Simulation summary

indium(III) nitride (#160); Meep, on r2SCAN; wire grid polarizer contrast ratio at 193 nm 39.4 dB; WGP transmittance at 193 nm 29 %